Computed values

At the DFT-r2SCAN level, monoclinic copper zinc phosphide (CuZn4P3) in Cm shows a net magnetization of 0.00 μB/atom. According to DFT-HSE06, cubic potassium barium cobalt hydride (KBaCoH6) in F-43m has a calculated smallest direct band-gap energy Eg,dir of 4.35 eV.